Calculated properties

- hexagonal Ti2PtAgAl2(11-20) surface [P-6m2], 4.4 Å film: HSE06 calculated band gap 0.0 eV